{"formula": "titanium aluminum nitride TiAlN", "sg": "I-4m2", "case": "V_Al (q = 0) defect, simulation box of 30 atoms", "xc": "PBEsol", "remark": "doubtful: the average over energy may be far from the value at the Fermi level itself, and can even change the other way", "density of states within about 0.4 eV of the Fermi level [states/eV per atom]": 0.604}